r²SCAN+rVV10 predicts that the etch step (*Si)2(*SiH)Si(OH) + H2O(g) + H2O(g) → (*Si)(*SiH)Si(OH)2 + *SiH + H2O(g) (H2O breaking the Si-Si back bond, with a second H2O as the proton's relay) on OH/H-terminated Si(100)-(2×1), one OH and one H per dimer, with the OH groups all on one side of the row (1.18 nm² slab cell) has a change in zero-point energy from the adsorbed state to the transition state of -0.13 eV, a zero-point vibrational energy correction to the TS energy, with separated reactants as the zero of energy of 0.08 eV, a ΔZPE for co-adsorbing both reactant molecules prior to reaction of 0.21 eV and a zero-point energy correction to the reaction energy, from separated reactants to separated products of 0.01 eV.